Simulation summary

compound  space group  theory  result
orthorhombic Zn3Ba2  Cmcm  r2SCAN  cell volume per atom 31.7 Å^3/atom
tetragonal ZnLa2N2  I4/mmm  r2SCAN  absorption cross section per unit volume of a small sphere in water from 400 to 700 nm 25 μm²/μm³; absorption cross section per unit volume of a small sphere in water from 700 to 1350 nm 12 μm²/μm³
triclinic Nb8O56P15  P1  r2SCAN  energy above hull (E_hull) 26 meV atom⁻¹; E_coh 5.81 eV/atom; ρ_calc 3.26 g/cc
monoclinic Ga5Au  C2/m  r2SCAN  Ga–Ga nearest-neighbor distance 2.58 Å; NN Au–Ga separation 2.64 Å